First-principles data

Crystal & Symmetry & Functional & Result \\
\hline
Na$_{2}$AgMgF$_{6}$ & P2$_{1}$/c & r²SCAN & net moment 0.00 μB per atom \\
Mo$_{2}$Ni & I4/mmm & r²SCAN & energy of formation 0.08 eV per atom \\
Fe4GaSb12 & Im-3 & r²SCAN & band centre from the Fermi level (filled shells, Sb 5s) -9.29 eV; electrons per atom (filled shells, Sb 5p) 3.3; band centre from the Fermi level (filled shells, Sb 5p) -3.10 eV \\
Mg2Zn & I4/mcm & r²SCAN & states at the Fermi level 0.37 per eV per atom \\
Rh$_{5}$Ir & Amm2 & r²SCAN & resistivity times mean free path along worst axis 6.10 ×10⁻¹⁶ Ω m² \\
Rb$_{2}$NaCoH$_{6}$ & Fm$\bar{3}$m & HSE & calculated least direct gap 3.87 eV; calculated band gap with spin-orbit coupling 3.78 eV \\
Li$_{4}$V$_{2}$(HPO$_{4}$)$_{3}$(PO$_{4}$) & P1 & r2SCAN+U & electrons per atom (filled shells, O 2p) 5.0; band centre from the Fermi level (filled shells, O 2p) -5.78 eV \\
apatite-type Pb$_{5}$(PO$_{4}$)$_{3}$I & - & r²SCAN & electrons per atom (filled shells, Pb 6s) 1.9; band centre from the valence band top (filled shells, Pb 6s) -6.20 eV; electrons per atom (filled shells, Pb 6p) 0.9; band centre from the valence band top (filled shells, Pb 6p) -4.22 eV; electrons per atom (filled shells, P 3p) 1.0; band centre from the valence band top (filled shells, P 3p) -5.88 eV \\